Computed values

## amorphous indium zinc oxide with an atomic In:Zn ratio of 5:1, In atom (bonded to 6 O at 2.11 to 2.45 Å), quenched sample no. 4, free of defects
r2SCAN results
remark: such values missed their lab check, which had only other elements; a learned potential made the glass
¹¹⁵In quadrupolar coupling constant C_Q: 153 MHz
electric-field-gradient (EFG) asymmetry η: 0.89

## amorphous In2O3, In atom (bonded to 5 O at 2.07 to 2.23 Å), defect-free, quenched sample 6
HSE06 on r2SCAN geometries results
remark: such values missed their lab check, which had only other elements; a learned potential made the glass; the sign means little, as η is near 1
¹¹⁵In quadrupolar coupling constant C_Q: 239 MHz

## amorphous indium zinc oxide with an atomic In:Zn ratio of 2:1, In atom (bonded to 5 O at 2.05 to 2.28 Å), quenched sample no. 3, free of defects
r2SCAN results
remark: such values missed their lab check, which had only other elements; a learned potential made the glass
¹¹⁵In quadrupolar coupling constant C_Q: -185 MHz
electric-field-gradient (EFG) asymmetry η: 0.19